Computed values

Within r²SCAN+rVV10, Cl(S) in 3R-molybdenum disulfide in R3m, no. 160 (lattice site of multiplicity 3 and Wyckoff letter a, bonded to 3 Mo, bond lengths averaging 2.40 Å) is found to have a chlorine Bader net charge at a total defect charge of +1 of -0.50 e and a chlorine Bader net charge at a total defect charge of 0 of -0.54 e.